First-principles data

With r2SCAN, we obtain for Ti$_{2}$CuGa(100) surface [P4/mmm] a surface energy of 1.80 J/m2.

With r2SCAN+rVV10, we obtain for Ca$_{2}$SiS$_{4}$(210) surface [Pnma] a surface energy of 0.76 J/m2.

With r2SCAN, we obtain for PbCu$_{16}$Cd$_{7}$Si$_{8}$Se$_{24}$S$_{8}$(110) surface [Cm] (remark: may be polar) a surface energy of 0.50 J/m2.

Calculations on the (001) surface of Nb2O5 [C2/m] with r2SCAN (remark: may be polar) yield a surface energy of 1.27 J/m2.

Calculations on AgV$_{2}$O$_{6}$(012) surface [P-1] with r2SCAN yield a surface energy of 0.53 J/m2.

Calculations on the (11-2) surface of Ca2GaSbO6 [P21/c] with r2SCAN yield a surface energy of 1.58 J/m2.

With r2SCAN, we obtain for W$_{7}$Mo$_{24}$Zn(211) surface [Fm-3m] a surface energy of 3.22 J/m2.

Calculations on Ba$_{15}$Cu$_{32}$SnO$_{32}$(101) surface [I-4m2] with r2SCAN yield a surface energy of 0.75 J/m2.

With r2SCAN+rVV10, we obtain for Ba$_{2}$Ag$_{5}$Sn$_{3}$(103) surface [P4mm] a surface energy of 0.78 J/m2.

Calculations on the (010) surface of MgB2O4 [Pbcn] with r2SCAN yield a surface energy of 0.69 J/m2.

With r2SCAN+rVV10, we obtain for Cu$_{2}$Al$_{2}$Te$_{3}$Se(110) surface [C2] a surface energy of 0.55 J/m2.

Calculations on RuIrO$_{4}$(111) surface [Cmmm] with r2SCAN yield a surface energy of 1.79 J/m2.

With r2SCAN, we obtain for La$_{3}$Pd$_{4}$(41-50) surface [R-3] a surface energy of 1.01 J/m2.

Calculations on the (001) surface of Ti4N5 [I4/m] with PBEsol yield a surface energy of 1.28 J/m2.

Calculations on MgZn$_{7}$Te$_{8}$O$_{32}$(010) surface [C2] with r2SCAN yield a surface energy of 0.74 J/m2.

Calculations on Sr$_{3}$Au$_{4}$Al$_{4}$(510) surface [Immm] with r2SCAN yield a surface energy of 0.82 J/m2.

With r2SCAN, we obtain for Hf$_{3}$Zr$_{6}$N(061) surface [Cmc2$_{1}$] a surface energy of 1.89 J/m2.

Calculations on stannite Cu$_{2}$HgSnSe$_{4}$(101) surface with r2SCAN+rVV10 yield a surface energy of 0.51 J/m2.

Calculations on NpSe$_{3}$(001) surface [P2$_{1}$/m] with r2SCAN+rVV10 yield a surface energy of 0.15 J/m2.

With PBEsol, we obtain for La$_{3}$TiO(111) surface [Pm-3m] a surface energy of 1.07 J/m2.

With r2SCAN+rVV10, we obtain for the (20-21) surface of Ti2GeC MAX phase [P63/mmc] a surface energy of 2.26 J/m2.

Calculations on Hf$_{2}$Ta$_{2}$Rh(001) surface [I4/mmm] with r2SCAN yield a surface energy of 2.02 J/m2.

Calculations on the (110) surface of TaW7 [Im-3m] with r2SCAN yield a surface energy of 3.47 J/m2.

Calculations on Cs$_{2}$SiB$_{4}$O$_{9}$(001) surface [C2] with r2SCAN yield a surface energy of 0.75 J/m2.

Calculations on the (1-11) surface of TiZn16Ge15As8P24 [P1] with r2SCAN yield a surface energy of 0.94 J/m2.

With PBEsol, we obtain for the (112) surface of PbTe2 [I4/mcm] a surface energy of 0.24 J/m2.

With r2SCAN, we obtain for Rh$_{2}$Si(101) surface [I4/mcm] a surface energy of 1.97 J/m2.

Calculations on Ta$_{5}$Ge$_{2}$As(211) surface [I4/mcm] with r2SCAN yield a surface energy of 1.90 J/m2.

With r2SCAN, we obtain for the (01-12) surface of Nb6Zn7 [R-3m] a surface energy of 2.13 J/m2.

Calculations on HfTaB$_{3}$(111) surface [Cmcm] with r2SCAN yield a surface energy of 3.17 J/m2.

Calculations on CuHgTe$_{2}$(103) surface [I-42d] with r2SCAN yield a surface energy of 0.28 J/m2.

With r2SCAN+rVV10, we obtain for TlSbP$_{2}$S$_{6}$(100) surface [P2$_{1}$] a surface energy of 0.26 J/m2.